First-principles data

Calculations on GeNi$_{8}$Si$_{7}$ (Pm, monoclinic) with LAK yield a density of states within about 0.4 eV of the Fermi level of 0.264 states/eV per atom.